Compound & System & Theory & Remark & Result \\
\hline
amorphous HfSiO4 & reaction Hf-O + H2 → Hf-H + H-O of one molecule with one Hf-O bond, at one 2.07 Å bond picked as typical, with the attacked Hf bonded to 6 O, and the leaving O to 1 Si and 2 Hf at angles of 100° and 141° to the bond, with the molecule beside it, before it reacts & r2SCAN+rVV10 & a learned potential made the glass & Bader charge on the attacked Hf atom 2.69 e; QTAIM charge of the leaving O atom -1.43 e; Bader charge of the molecule's attacking hydrogen -0.04 e; Bader charge on the transferred H atom 0.04 e \\
amorphous HfO2 & reaction Hf-O + H2 → Hf-H + H-O of one molecule with one Hf-O bond, at one 2 Å bond picked as typical, with the attacked Hf bonded to 5 O, and the leaving O to 4 Hf at angles of 102°, 108° and 123° to the bond, with the molecule beside it, before it reacts & r2SCAN+rVV10 & a learned potential made the glass; other bonds change too & Bader charge on the attacked Hf atom 2.58 e; QTAIM charge of the leaving O atom -1.32 e; Bader charge of the molecule's attacking hydrogen -0.06 e; Bader charge on the transferred H atom 0.03 e \\
amorphous Hf2Si2O5N2 & reaction Hf-N + HF → Hf-F + H-N of one molecule with one Hf-N bond, at one 2 Å bond picked as typical, with the attacked Hf bonded to 5 O and 1 N, and the leaving N to 2 Si and 1 Hf at angles of 100° and 139° to the bond, before the molecule comes & r2SCAN+rVV10 & a learned potential made the glass & Bader charge on the attacked Hf atom 2.53 e; QTAIM charge of the leaving N atom -2.10 e \\